Relaxed structures from a DFT study of C on Si's site near the interface of SiO2 on 4H-SiC(11-20)

They can include metastable forms and reference structures, such as a clean host or a free molecule. Learned potentials proposed many of the starting structures, and made any amorphous part.

A periodic cell (C81H4O57Si105, charge +3, net moment 1 μB), relaxed in r2SCAN:
247
Lattice="10.6618 0 0 0 10.0772 0 0.455 0.5969 26.1351" pbc="T T T"
C 7.983 2.036 0.476
Si 2.798 0.163 0.611
C 2.782 2.081 0.552
C 6.397 9.462 0.632
Si 8.091 0.125 0.736
Si 0.981 2.706 0.691
Si 4.588 5.189 0.727
C 4.556 7.062 0.655
C 10.061 7.231 0.734
Si 6.352 7.558 0.656
Si 6.222 2.696 0.844
C 6.356 4.545 0.839
C 0.987 4.581 0.784
Si 9.977 5.37 0.773
C 1.077 9.531 0.752
Si 1.184 7.679 0.892
Si 9.007 2.739 2.121
Si 5.428 0.113 2.177
Si 0.121 0.176 2.22
C 0.096 2.064 2.194
Si 3.648 2.66 2.184
C 3.697 4.545 2.244
C 9.04 4.619 2.243
C 7.274 7.087 2.228
Si 3.726 7.71 2.248
Si 9.051 7.757 2.233
C 3.657 9.609 2.194
C 9.013 9.647 2.236
C 5.412 2.001 2.307
Si 1.933 5.179 2.292
Si 7.261 5.21 2.328
C 1.992 7.045 2.376
Si 2.79 0.16 3.749
C 2.766 2.052 3.737
C 8.116 2.08 3.693
C 6.351 9.6 3.73
Si 8.117 0.184 3.76
Si 0.992 2.68 3.765
Si 6.331 2.67 3.799
C 1.018 4.559 3.808
C 6.349 4.558 3.82
Si 4.577 5.192 3.785
Si 9.915 5.209 3.799
C 4.612 7.09 3.776
C 9.916 7.107 3.78
Si 1.036 7.721 3.825
Si 6.378 7.718 3.771
C 1.015 9.611 3.761
Si 0.124 0.165 5.307
Si 5.456 0.155 5.292
C 5.45 2.047 5.325
C 0.115 2.055 5.305
Si 3.67 2.677 5.288
Si 9.007 2.689 5.277
C 3.684 4.565 5.319
C 9.016 4.572 5.323
Si 1.91 5.198 5.334
Si 7.241 5.201 5.339
C 1.919 7.093 5.347
C 7.252 7.093 5.314
Si 3.697 7.717 5.31
Si 9.021 7.726 5.317
C 3.681 9.605 5.292
C 9.007 9.618 5.297
Si 2.793 0.16 6.838
Si 8.122 0.164 6.842
C 2.785 2.053 6.831
C 8.118 2.058 6.827
Si 1.01 2.681 6.848
C 4.583 7.092 6.844
Si 6.357 7.718 6.848
C 1.015 9.609 6.846
C 6.348 9.605 6.834
Si 6.341 2.679 6.854
C 1.019 4.567 6.87
C 6.35 4.565 6.87
Si 4.575 5.199 6.853
Si 9.908 5.204 6.855
C 9.912 7.098 6.852
Si 1.027 7.721 6.87
C 5.451 2.051 8.396
C 10.782 2.057 8.397
Si 3.674 2.679 8.368
Si 9.01 2.684 8.371
C 3.687 4.565 8.394
C 9.019 4.569 8.391
Si 1.913 5.202 8.4
Si 7.245 5.203 8.393
C 1.918 7.095 8.401
C 7.25 7.094 8.384
Si 3.694 7.716 8.38
Si 9.024 7.721 8.389
C 3.683 9.604 8.378
C 9.012 9.609 8.379
Si 5.457 10.234 8.381
Si 10.787 10.242 8.389
C 2.781 2.048 9.902
C 8.116 2.054 9.919
Si 1.008 2.686 9.937
Si 6.344 2.682 9.923
C 1.028 4.569 9.945
C 6.358 4.565 9.94
Si 4.583 5.199 9.924
Si 9.917 5.204 9.919
C 4.592 7.089 9.908
C 9.923 7.096 9.924
Si 1.033 7.722 9.935
Si 6.367 7.716 9.919
C 1.013 9.613 9.931
C 6.348 9.606 9.922
Si 2.789 10.233 9.918
Si 8.123 10.236 9.919
Si 3.661 2.679 11.419
Si 8.999 2.688 11.448
C 7.284 7.091 11.45
Si 3.705 7.704 11.437
C 5.434 2.05 11.479
C 10.77 2.072 11.511
C 3.696 4.556 11.467
C 9.036 4.57 11.461
Si 1.929 5.207 11.477
Si 7.263 5.199 11.46
C 1.932 7.097 11.467
Si 9.057 7.725 11.465
C 3.681 9.594 11.462
C 9.011 9.612 11.455
Si 5.445 10.232 11.458
Si 10.785 10.249 11.475
C 2.737 2.028 12.915
C 4.653 7.034 12.917
C 8.069 2.029 12.998
Si 6.333 2.688 12.983
C 6.374 4.552 13.03
Si 4.6 5.155 13.006
Si 9.954 5.229 12.978
C 9.96 7.11 13.013
Si 1.08 7.739 13.018
Si 6.398 7.717 12.966
C 1.005 9.615 13.011
C 6.316 9.611 12.992
Si 2.77 10.228 12.989
Si 8.097 10.209 12.993
Si 1.009 2.729 13.053
C 1.087 4.62 13.057
Si 3.53 2.616 14.432
Si 8.97 2.732 14.434
Si 3.884 7.659 14.433
C 9.046 4.605 14.484
Si 7.301 5.281 14.51
C 7.268 7.138 14.518
C 2.092 7.222 14.549
Si 9.033 7.687 14.547
C 3.72 9.543 14.513
C 8.992 9.547 14.478
Si 10.705 10.21 14.513
C 5.351 2.002 14.639
C 10.717 2.029 14.578
C 3.731 4.492 14.601
Si 1.991 5.33 14.613
Si 5.511 10.174 14.596
H 8.514 9.934 15.387
H 2.88 2.074 15.644
O 5.518 2.659 15.848
O 0.971 5.055 15.842
O 4.775 7.246 15.765
O 3.078 9.5 15.802
O 8.433 2.324 15.937
O 6.444 4.95 15.868
Si 10.021 5.299 15.941
O 9.715 6.911 15.866
O 6.227 9.434 15.859
O 0.578 9.486 15.87
O 0.324 2.425 15.967
Si 4.974 4.294 16.012
Si 6.325 7.786 16.012
Si 1.788 8.421 15.99
Si 9.661 2.773 16.936
O 9.597 4.389 17.224
O 4.333 4.537 17.439
O 6.986 7.447 17.445
O 1.678 7.632 17.369
O 9.629 1.965 18.289
Si 7.194 8.131 18.926
Si 4.535 4.366 19.04
Si 1.722 7.906 18.97
O 8.615 8.917 18.967
O 5.876 9.046 19.105
O 3.275 8.238 19.221
O 0.613 9.034 19.308
O 6.112 4.377 19.359
O 3.88 2.99 19.484
O 3.93 0.514 19.696
O 3.786 5.549 19.814
Si 9.296 2.132 19.864
O 1.399 6.601 19.873
Si 4.46 9.105 19.873
Si 9.831 9.272 19.999
O 7.758 2.5 20.122
O 7.238 7.111 20.167
Si 3.326 1.797 20.39
O 1.717 1.899 20.399
O 9.652 0.713 20.508
O 10.199 3.296 20.516
Si 6.887 3.745 20.637
Si 2.495 5.798 20.762
Si 0.958 3.065 21.224
O 1.831 4.419 21.254
O 7.765 4.888 21.351
O 9.763 8.419 21.366
O 4.657 8.663 21.416
Si 7.21 6.378 21.602
O 5.811 3.293 21.736
O 3.751 1.79 21.955
O 3.046 6.639 22.038
O 5.695 6.367 22.188
Si 4.446 7.383 22.382
Si 5.099 2.237 22.699
O 0.76 2.573 22.768
O 8.136 7.036 22.763
Si 9.067 8.355 22.807
O 6.112 1.019 22.976
O 8.136 9.642 23.158
O 10.541 4.74 23.615
O 4.448 7.909 23.913
Si 7.286 0.631 23.993
Si 0.918 3.546 24.041
O 10.207 8.272 23.961
O 4.743 2.882 24.123
O 8.195 2.067 24.247
O 2.448 4.032 24.236
O 7.861 4.151 24.681
Si 3.749 3.643 25.119
C 8.234 2.992 25.152
Si 3.973 8.355 25.368
Si 10.331 8.979 25.393
O 6.483 10.445 25.397
O 0.559 2.876 25.488
O 4.397 5.081 25.541
O 7.511 7.28 25.507
O 3.887 9.994 25.488
O 9.114 10.046 25.542
O 9.497 5.581 25.639
Si 7.889 5.664 25.592
O 0.927 10.052 25.552
O 2.47 7.778 25.695
H 5.911 2.847 25.828
H 1.972 5.57 26.045

A periodic cell (C81H4O57Si105, charge +4), relaxed in r2SCAN:
247
Lattice="10.6618 0 0 0 10.0772 0 0.455 0.5969 26.1351" pbc="T T T"
C 7.983 2.045 0.472
C 2.787 2.09 0.549
Si 2.806 0.183 0.599
C 4.553 7.067 0.649
Si 6.349 7.561 0.643
C 6.4 9.466 0.618
Si 8.094 0.136 0.728
Si 0.979 2.708 0.665
Si 4.585 5.192 0.714
C 10.06 7.232 0.732
C 1.077 9.538 0.737
Si 6.219 2.698 0.831
C 6.351 4.548 0.831
C 0.986 4.585 0.779
Si 9.974 5.367 0.764
Si 1.18 7.669 0.89
Si 9.003 2.739 2.102
Si 5.429 0.119 2.165
Si 0.117 0.179 2.23
C 0.101 2.063 2.186
Si 3.645 2.665 2.173
C 3.699 4.551 2.239
C 9.042 4.619 2.243
C 7.273 7.087 2.221
Si 3.729 7.714 2.237
Si 9.048 7.756 2.229
C 3.656 9.611 2.189
C 9.014 9.647 2.233
C 5.411 2.006 2.302
Si 1.929 5.179 2.283
Si 7.259 5.21 2.315
C 1.993 7.05 2.376
Si 2.795 0.164 3.745
C 2.769 2.055 3.733
C 8.12 2.081 3.687
C 6.35 9.6 3.722
Si 8.119 0.186 3.759
Si 0.992 2.68 3.756
Si 6.328 2.673 3.79
C 1.022 4.56 3.804
C 6.352 4.559 3.814
Si 4.576 5.195 3.779
Si 9.914 5.208 3.796
C 4.61 7.092 3.773
C 9.916 7.106 3.778
Si 1.036 7.721 3.825
Si 6.379 7.717 3.762
C 1.017 9.613 3.757
Si 0.126 0.168 5.31
Si 5.459 0.156 5.289
C 5.454 2.047 5.322
C 0.118 2.055 5.302
Si 3.669 2.679 5.284
Si 9.005 2.691 5.271
C 3.688 4.566 5.316
C 9.019 4.573 5.322
Si 1.91 5.199 5.334
Si 7.239 5.202 5.335
C 1.92 7.093 5.349
C 7.251 7.093 5.311
Si 3.7 7.718 5.306
Si 9.022 7.725 5.316
C 3.683 9.605 5.29
C 9.007 9.617 5.295
Si 2.796 0.161 6.838
Si 8.124 0.165 6.844
C 2.789 2.054 6.829
C 8.122 2.058 6.825
Si 1.01 2.683 6.846
C 4.582 7.092 6.845
Si 6.358 7.719 6.846
C 1.015 9.611 6.846
C 6.348 9.605 6.833
Si 6.341 2.681 6.851
C 1.022 4.568 6.868
C 6.352 4.566 6.868
Si 4.573 5.201 6.854
Si 9.908 5.205 6.857
C 9.911 7.099 6.854
Si 1.028 7.722 6.871
C 5.452 2.051 8.394
C 10.783 2.058 8.396
Si 3.672 2.681 8.368
Si 9.01 2.686 8.371
C 3.688 4.566 8.393
C 9.019 4.571 8.393
Si 1.912 5.204 8.403
Si 7.245 5.205 8.394
C 1.917 7.097 8.404
C 7.248 7.095 8.386
Si 3.693 7.718 8.381
Si 9.025 7.723 8.391
C 3.682 9.605 8.381
C 9.012 9.611 8.382
Si 5.458 10.234 8.382
Si 10.789 10.243 8.392
C 2.78 2.051 9.901
C 8.115 2.056 9.921
Si 1.005 2.689 9.938
Si 6.345 2.685 9.918
C 1.027 4.571 9.947
C 6.356 4.566 9.941
Si 4.58 5.202 9.926
Si 9.916 5.206 9.923
C 4.59 7.091 9.912
C 9.922 7.097 9.927
Si 1.032 7.725 9.938
Si 6.366 7.717 9.921
C 1.012 9.616 9.934
C 6.347 9.607 9.926
Si 2.789 10.235 9.92
Si 8.123 10.237 9.922
Si 3.655 2.684 11.417
Si 8.999 2.691 11.448
Si 3.702 7.708 11.441
C 5.428 2.05 11.479
C 10.767 2.075 11.512
C 3.694 4.56 11.469
C 9.034 4.571 11.465
Si 1.925 5.211 11.48
Si 7.265 5.202 11.458
C 1.931 7.101 11.472
C 7.283 7.091 11.454
Si 9.057 7.727 11.469
C 3.679 9.597 11.468
C 9.01 9.614 11.459
Si 5.443 10.231 11.461
Si 10.783 10.252 11.478
C 2.732 2.035 12.912
C 4.653 7.04 12.924
C 8.066 2.028 13.009
Si 6.342 2.695 12.956
C 6.37 4.549 13.034
Si 4.596 5.157 13.009
Si 9.953 5.233 12.986
C 9.959 7.113 13.018
Si 1.077 7.746 13.021
Si 6.401 7.713 12.973
C 1.002 9.621 13.016
C 6.318 9.61 12.995
Si 2.763 10.236 12.988
Si 8.101 10.208 12.998
Si 1 2.734 13.055
C 1.085 4.625 13.06
Si 3.512 2.627 14.428
Si 8.97 2.736 14.447
Si 3.892 7.652 14.448
C 9.046 4.607 14.49
Si 7.303 5.277 14.517
C 7.266 7.134 14.526
C 8.991 9.549 14.484
C 3.711 9.564 14.531
Si 10.702 10.218 14.52
C 10.717 2.035 14.579
C 3.73 4.494 14.605
Si 1.989 5.335 14.615
C 2.096 7.237 14.553
Si 9.032 7.688 14.555
Si 5.536 10.158 14.604
C 5.328 1.986 14.681
H 8.514 9.937 15.394
H 2.872 2.076 15.644
O 0.973 5.071 15.844
O 4.777 7.246 15.778
O 3.082 9.512 15.8
O 8.437 2.325 15.947
O 5.524 2.645 15.852
O 6.439 4.929 15.866
O 9.717 6.917 15.87
O 6.235 9.424 15.87
O 0.582 9.501 15.876
O 0.326 2.439 15.965
Si 4.963 4.298 16.027
Si 10.02 5.304 15.953
Si 6.333 7.775 16.031
Si 1.78 8.429 16.005
Si 9.666 2.775 16.95
O 9.599 4.393 17.23
O 4.32 4.531 17.447
O 1.682 7.631 17.372
O 6.992 7.428 17.456
O 9.643 1.967 18.3
Si 7.197 8.126 18.939
Si 1.728 7.892 18.982
O 8.621 8.902 18.962
Si 4.533 4.354 19.054
O 5.877 9.042 19.095
O 3.285 8.215 19.215
O 6.114 4.369 19.349
O 0.62 9.023 19.311
O 3.886 2.969 19.476
O 3.912 0.496 19.686
O 3.788 5.535 19.828
Si 9.301 2.125 19.878
O 1.401 6.585 19.875
Si 4.461 9.094 19.869
Si 9.835 9.261 19.999
O 7.758 2.493 20.119
O 7.232 7.115 20.183
Si 3.317 1.783 20.384
O 1.711 1.892 20.397
O 9.647 0.698 20.51
O 10.197 3.283 20.544
Si 6.89 3.742 20.631
Si 2.491 5.782 20.774
Si 0.96 3.049 21.248
O 1.842 4.4 21.26
O 7.765 4.884 21.348
O 9.763 8.403 21.363
O 4.667 8.652 21.41
Si 7.21 6.37 21.613
O 5.805 3.297 21.727
O 3.754 1.774 21.947
O 3.044 6.635 22.041
O 5.696 6.357 22.203
Si 4.446 7.375 22.377
Si 5.096 2.236 22.685
O 0.796 2.532 22.785
O 8.133 7.029 22.776
Si 9.07 8.343 22.803
O 6.117 1.022 22.961
O 8.149 9.636 23.165
O 10.548 4.753 23.632
O 4.447 7.914 23.908
Si 7.289 0.634 23.973
Si 0.886 3.581 24.022
O 10.217 8.269 23.959
O 4.746 2.876 24.118
O 8.201 2.068 24.245
O 2.438 4.032 24.244
O 7.851 4.154 24.67
C 8.238 3.001 25.137
Si 3.744 3.648 25.096
Si 3.972 8.361 25.357
Si 10.327 8.968 25.386
O 6.492 10.444 25.386
O 0.558 2.866 25.483
O 4.399 5.082 25.533
O 7.5 7.287 25.497
O 3.885 10.001 25.486
O 9.139 10.059 25.546
Si 7.876 5.669 25.572
O 0.936 10.058 25.566
O 9.474 5.584 25.656
O 2.466 7.79 25.693
H 5.911 2.835 25.819
H 1.962 5.569 26.031

A periodic cell (C81H4O57Si105), relaxed in r2SCAN:
247
Lattice="10.6618 0 0 0 10.0772 0 0.455 0.5969 26.1351" pbc="T T T"
C 8.158 2.025 0.477
Si 2.809 0.145 0.626
C 2.845 2.075 0.595
Si 6.343 2.75 0.666
Si 4.582 5.182 0.702
Si 9.864 5.322 0.715
C 4.559 7.071 0.665
C 10.056 7.189 0.742
Si 6.351 7.614 0.684
C 6.404 9.503 0.676
Si 8.111 0.112 0.786
Si 1.056 2.609 0.812
C 0.905 4.505 0.771
C 6.354 4.598 0.758
C 1.091 9.486 0.763
Si 1.181 7.64 0.886
Si 9.062 2.719 2.14
Si 0.144 0.142 2.237
Si 5.448 0.151 2.178
C 5.507 2.041 2.201
Si 3.729 2.669 2.176
C 3.69 4.546 2.233
C 9.024 4.596 2.24
C 7.276 7.088 2.238
Si 9.055 7.726 2.241
C 3.679 9.609 2.202
C 0.139 2.028 2.282
Si 1.908 5.145 2.28
Si 7.242 5.2 2.267
Si 3.726 7.698 2.251
C 9.035 9.62 2.263
C 1.989 7.014 2.372
C 2.819 2.048 3.734
C 8.147 2.068 3.698
C 6.362 9.605 3.732
Si 2.811 0.155 3.753
Si 8.133 0.175 3.775
Si 1.034 2.666 3.805
Si 6.365 2.677 3.755
C 1.022 4.544 3.815
C 6.356 4.561 3.796
Si 4.583 5.188 3.775
Si 9.914 5.191 3.787
C 4.617 7.088 3.778
C 9.925 7.091 3.787
Si 1.045 7.699 3.825
Si 6.386 7.715 3.77
C 1.039 9.59 3.774
Si 0.142 0.153 5.315
Si 5.472 0.156 5.288
C 0.141 2.044 5.327
C 5.478 2.05 5.296
Si 3.699 2.673 5.289
Si 9.029 2.681 5.283
C 3.695 4.562 5.314
C 9.024 4.565 5.318
Si 1.92 5.19 5.337
Si 7.247 5.195 5.323
C 7.259 7.092 5.315
Si 3.707 7.712 5.311
Si 9.03 7.716 5.318
C 3.697 9.601 5.296
C 9.022 9.61 5.307
C 1.93 7.085 5.351
Si 2.806 0.157 6.839
Si 8.134 0.161 6.844
C 2.805 2.052 6.831
C 8.135 2.055 6.827
Si 6.357 2.677 6.844
C 4.591 7.09 6.845
Si 6.365 7.717 6.847
C 6.358 9.606 6.834
Si 1.027 2.675 6.865
C 1.029 4.563 6.87
C 6.36 4.566 6.859
Si 4.585 5.196 6.853
Si 9.915 5.197 6.855
C 9.92 7.094 6.855
Si 1.035 7.715 6.871
C 1.028 9.604 6.854
C 5.466 2.055 8.386
C 10.794 2.056 8.405
Si 3.688 2.677 8.375
Si 9.019 2.682 8.38
C 3.695 4.566 8.39
C 9.026 4.569 8.388
Si 1.92 5.198 8.405
Si 7.25 5.199 8.394
C 1.924 7.094 8.403
C 7.255 7.095 8.384
Si 3.7 7.716 8.38
Si 9.029 7.72 8.389
C 3.69 9.604 8.38
C 9.019 9.609 8.383
Si 5.466 10.237 8.379
Si 10.796 10.24 8.394
C 2.792 2.052 9.904
C 8.123 2.059 9.918
Si 6.347 2.681 9.935
C 1.032 4.57 9.945
C 6.363 4.57 9.934
Si 4.587 5.197 9.929
Si 9.919 5.202 9.922
C 4.594 7.091 9.906
C 9.925 7.098 9.924
Si 1.035 7.723 9.936
Si 6.369 7.721 9.919
C 1.016 9.615 9.935
C 6.349 9.611 9.92
Si 2.795 10.236 9.92
Si 8.126 10.241 9.92
Si 1.017 2.683 9.952
Si 3.67 2.676 11.438
C 7.281 7.101 11.448
Si 3.706 7.708 11.436
C 5.446 2.063 11.48
C 10.775 2.076 11.513
Si 9.004 2.687 11.458
C 3.698 4.558 11.465
C 9.036 4.575 11.456
Si 1.931 5.206 11.482
Si 7.258 5.203 11.468
C 1.931 7.1 11.466
Si 9.052 7.731 11.463
C 3.68 9.599 11.459
C 9.008 9.618 11.457
Si 5.444 10.247 11.458
Si 10.784 10.254 11.478
C 2.735 2.033 12.918
C 4.648 7.034 12.909
C 8.082 2.046 12.986
Si 6.329 2.688 13.04
C 6.377 4.57 13.025
Si 4.596 5.157 13.012
Si 9.949 5.231 12.973
C 9.953 7.113 13.008
Si 1.073 7.741 13.018
Si 6.383 7.736 12.962
C 0.999 9.618 13.014
C 6.305 9.628 12.991
Si 2.765 10.23 12.994
Si 8.083 10.225 12.989
Si 1.018 2.724 13.067
C 1.08 4.62 13.055
Si 3.565 2.593 14.444
Si 8.968 2.734 14.431
Si 3.857 7.68 14.41
C 9.033 4.613 14.479
Si 7.279 5.301 14.509
C 2.073 7.206 14.542
C 7.259 7.161 14.513
Si 9.018 7.703 14.534
C 3.719 9.521 14.485
C 8.986 9.558 14.471
Si 10.694 10.218 14.515
C 5.353 2.04 14.568
C 10.711 2.037 14.587
C 3.721 4.497 14.596
Si 1.989 5.325 14.609
Si 5.446 10.224 14.583
H 8.493 9.936 15.375
H 2.863 2.078 15.635
O 4.759 7.268 15.748
O 0.956 5.051 15.835
O 3.057 9.481 15.812
O 6.198 9.476 15.84
O 8.422 2.344 15.943
O 5.463 2.69 15.885
O 6.425 5.006 15.873
Si 10.011 5.314 15.919
O 9.702 6.925 15.858
O 0.558 9.472 15.869
O 0.312 2.43 16
Si 4.977 4.281 16.004
Si 6.295 7.829 15.987
Si 1.779 8.411 15.967
Si 9.646 2.808 16.931
O 9.58 4.426 17.218
O 4.32 4.601 17.432
O 6.944 7.519 17.444
O 1.647 7.617 17.357
O 9.6 2.059 18.325
Si 7.149 8.169 18.933
Si 4.514 4.342 19.01
Si 1.697 7.858 18.951
O 8.579 8.957 18.991
O 5.829 9.097 19.14
O 3.269 8.114 19.232
O 6.088 4.386 19.345
O 0.605 9.007 19.307
O 3.922 2.911 19.393
O 3.705 10.512 19.605
Si 9.271 2.18 19.898
O 3.708 5.43 19.866
O 1.35 6.553 19.858
Si 4.383 9.093 19.858
Si 9.824 9.298 19.992
O 7.731 2.526 20.187
O 7.193 7.137 20.153
Si 3.304 1.78 20.332
O 1.707 1.987 20.428
O 9.669 0.748 20.484
O 10.164 3.314 20.624
Si 6.857 3.801 20.648
Si 2.439 5.787 20.794
Si 0.929 3.08 21.32
O 7.759 4.953 21.297
O 1.745 4.464 21.411
O 9.786 8.5 21.389
O 4.56 8.742 21.428
Si 7.152 6.413 21.618
O 5.744 3.394 21.727
O 3.817 1.727 21.862
O 2.981 6.694 22.024
O 5.601 6.415 22.076
Si 4.391 7.43 22.369
Si 5.051 2.334 22.696
O 8.045 7.205 22.692
O 0.724 2.484 22.832
Si 9.022 8.46 22.801
O 6.118 1.2 23.077
O 8.128 9.77 23.155
O 4.425 7.922 23.905
O 4.451 2.97 24.033
O 10.149 8.292 23.958
Si 7.286 0.719 24.055
O 7.165 5.038 24.127
O 8.273 2.089 24.273
Si 0.775 3.1 24.302
O 2.111 4.029 24.387
O 9.822 3.539 24.594
C 8.927 2.78 25.144
Si 3.577 3.703 25.142
Si 7.688 5.851 25.327
Si 3.978 8.341 25.384
Si 10.301 8.931 25.422
O 6.49 10.478 25.44
O 7.502 7.53 25.502
O 0.963 9.915 25.542
O 3.884 9.984 25.488
H 6.071 2.878 25.627
O 4.225 5.13 25.555
O 9.314 5.683 25.615
O 9.14 10.068 25.574
O 0.859 2.317 25.702
O 2.489 7.726 25.704
H 1.905 5.503 26.051

A periodic cell (C81H4O57Si105, charge +1, net moment 1 μB), relaxed in r2SCAN:
247
Lattice="10.6618 0 0 0 10.0772 0 0.455 0.5969 26.1351" pbc="T T T"
C 7.988 2.029 0.475
Si 2.803 0.152 0.619
C 2.785 2.073 0.556
C 6.403 9.456 0.636
Si 8.097 0.117 0.741
Si 0.986 2.7 0.7
Si 4.596 5.182 0.735
C 4.564 7.056 0.654
C 10.068 7.227 0.733
Si 6.36 7.553 0.662
C 6.364 4.54 0.845
C 0.995 4.576 0.787
Si 9.985 5.365 0.782
C 1.084 9.525 0.758
Si 6.229 2.692 0.851
Si 1.192 7.677 0.894
Si 9.015 2.735 2.137
Si 5.433 0.107 2.185
Si 0.13 0.17 2.223
C 0.102 2.058 2.196
Si 3.654 2.654 2.193
C 3.704 4.539 2.245
C 9.047 4.615 2.245
C 7.281 7.082 2.228
Si 9.059 7.752 2.237
C 3.665 9.603 2.196
C 9.019 9.641 2.236
C 5.419 1.995 2.308
Si 1.941 5.173 2.3
Si 7.27 5.206 2.338
Si 3.732 7.703 2.255
C 1.997 7.039 2.374
C 2.772 2.046 3.737
C 8.121 2.075 3.694
C 6.357 9.595 3.731
Si 2.794 0.154 3.754
Si 8.124 0.177 3.766
Si 0.998 2.675 3.775
Si 6.337 2.665 3.809
C 1.026 4.555 3.808
C 6.356 4.553 3.821
Si 4.585 5.187 3.795
Si 9.924 5.205 3.809
C 4.618 7.085 3.776
C 9.922 7.103 3.78
Si 1.041 7.716 3.828
Si 6.384 7.713 3.777
C 1.02 9.607 3.762
Si 0.129 0.159 5.312
Si 5.46 0.151 5.297
C 5.455 2.044 5.325
C 0.12 2.051 5.304
Si 3.675 2.672 5.298
Si 9.014 2.684 5.289
C 3.689 4.561 5.318
C 9.022 4.569 5.321
Si 1.916 5.193 5.344
Si 7.247 5.196 5.349
C 1.923 7.089 5.346
C 7.257 7.089 5.313
Si 3.701 7.712 5.315
Si 9.026 7.722 5.321
C 3.685 9.601 5.29
C 9.011 9.614 5.297
Si 2.795 0.156 6.842
Si 8.125 0.16 6.845
C 2.79 2.05 6.83
C 8.122 2.055 6.825
C 4.585 7.088 6.842
C 1.017 9.606 6.846
C 6.35 9.602 6.833
Si 1.014 2.676 6.858
Si 6.344 2.675 6.866
C 1.023 4.564 6.867
C 6.354 4.563 6.869
Si 4.579 5.194 6.863
Si 9.912 5.199 6.865
C 9.915 7.095 6.851
Si 1.029 7.717 6.874
Si 6.359 7.715 6.852
C 5.455 2.051 8.395
C 10.785 2.055 8.396
Si 3.678 2.674 8.38
Si 9.011 2.679 8.383
C 3.689 4.562 8.391
C 9.021 4.567 8.388
Si 1.915 5.196 8.409
Si 7.246 5.197 8.405
C 1.918 7.092 8.399
C 7.25 7.092 8.382
Si 3.694 7.713 8.383
Si 9.024 7.719 8.393
C 3.682 9.602 8.376
C 9.012 9.607 8.377
Si 5.458 10.233 8.384
Si 10.788 10.238 8.393
C 2.784 2.047 9.903
C 8.117 2.054 9.915
Si 6.341 2.676 9.943
C 1.027 4.566 9.943
C 6.358 4.564 9.937
Si 4.583 5.193 9.934
Si 9.915 5.199 9.927
C 4.589 7.086 9.903
C 9.921 7.093 9.921
Si 1.03 7.719 9.937
Si 6.364 7.716 9.921
C 1.01 9.61 9.929
C 6.344 9.606 9.918
Si 2.788 10.231 9.921
Si 8.12 10.236 9.921
Si 1.011 2.679 9.95
Si 3.665 2.669 11.44
C 7.277 7.093 11.445
Si 3.701 7.702 11.437
C 5.44 2.055 11.481
C 10.771 2.07 11.506
Si 9.001 2.681 11.457
C 3.694 4.551 11.465
C 9.032 4.569 11.455
Si 1.928 5.2 11.485
Si 7.255 5.197 11.472
C 1.927 7.093 11.463
Si 9.048 7.725 11.464
C 3.675 9.592 11.456
C 9.005 9.611 11.453
Si 5.439 10.241 11.46
Si 10.78 10.247 11.477
C 2.733 2.025 12.916
C 4.645 7.025 12.907
C 8.078 2.036 12.979
Si 6.326 2.678 13.04
C 6.375 4.56 13.025
Si 4.593 5.148 13.014
Si 9.948 5.222 12.975
C 9.951 7.104 13.006
Si 1.071 7.733 13.018
Si 6.38 7.728 12.96
C 0.996 9.609 13.01
C 6.302 9.618 12.989
Si 2.762 10.223 12.993
Si 8.08 10.216 12.988
Si 1.016 2.716 13.062
C 1.078 4.612 13.055
Si 3.563 2.583 14.445
Si 8.966 2.723 14.421
Si 3.856 7.67 14.409
C 9.032 4.601 14.479
Si 7.281 5.289 14.506
C 7.258 7.149 14.506
C 2.071 7.197 14.542
Si 9.018 7.69 14.535
C 3.719 9.513 14.483
C 8.983 9.546 14.468
Si 10.69 10.209 14.509
C 5.352 2.029 14.568
C 10.709 2.025 14.574
C 3.72 4.487 14.599
Si 1.987 5.316 14.612
Si 5.446 10.213 14.584
H 8.492 9.928 15.372
H 2.861 2.066 15.635
O 4.759 7.255 15.747
O 0.955 5.042 15.84
O 3.057 9.476 15.808
O 6.199 9.46 15.84
O 8.42 2.324 15.93
O 5.467 2.678 15.883
O 6.43 4.996 15.872
Si 10.008 5.295 15.925
O 9.696 6.907 15.861
O 0.556 9.465 15.865
O 0.316 2.418 15.983
Si 4.985 4.268 15.999
Si 6.297 7.813 15.976
Si 1.78 8.408 15.962
Si 9.649 2.777 16.915
O 9.582 4.392 17.221
O 4.346 4.582 17.437
O 6.961 7.491 17.43
O 1.658 7.626 17.36
O 9.605 1.984 18.289
Si 1.727 7.906 18.944
Si 7.191 8.155 18.9
Si 4.545 4.38 19.015
O 8.62 8.931 18.966
O 5.886 9.083 19.131
O 3.286 8.222 19.209
O 0.629 9.042 19.315
O 6.117 4.388 19.374
O 3.907 2.996 19.482
O 3.888 0.509 19.683
O 3.794 5.542 19.829
Si 9.293 2.144 19.857
O 1.404 6.611 19.869
Si 4.451 9.113 19.86
Si 9.842 9.286 19.988
O 7.239 7.126 20.144
O 7.757 2.504 20.156
Si 3.329 1.812 20.375
O 1.722 1.928 20.397
O 9.665 0.726 20.503
O 10.194 3.308 20.522
Si 6.887 3.759 20.647
Si 2.498 5.81 20.756
Si 0.956 3.084 21.224
O 1.822 4.441 21.264
O 7.767 4.909 21.352
O 9.775 8.438 21.362
O 4.637 8.684 21.413
Si 7.21 6.402 21.579
O 5.823 3.313 21.763
O 3.766 1.792 21.94
O 3.045 6.65 22.038
O 5.696 6.393 22.171
Si 4.442 7.4 22.375
Si 5.104 2.239 22.7
O 8.134 7.059 22.742
O 0.765 2.585 22.769
Si 9.074 8.37 22.799
O 6.118 1.021 22.977
O 8.145 9.657 23.15
O 10.555 4.753 23.626
O 4.452 7.915 23.91
Si 7.293 0.635 23.998
Si 0.927 3.553 24.048
O 10.208 8.276 23.958
O 4.736 2.866 24.128
O 8.202 2.067 24.247
O 2.459 4.033 24.238
O 7.869 4.149 24.687
Si 3.754 3.635 25.131
C 8.24 2.988 25.161
Si 3.981 8.351 25.373
Si 10.338 8.978 25.396
O 6.488 10.443 25.397
O 0.568 2.876 25.488
O 4.409 5.072 25.543
O 7.517 7.273 25.507
O 0.931 10.047 25.546
O 3.894 9.99 25.49
O 9.111 10.039 25.54
O 9.505 5.577 25.643
Si 7.897 5.659 25.604
O 2.478 7.772 25.692
H 5.919 2.851 25.83
H 1.98 5.565 26.049
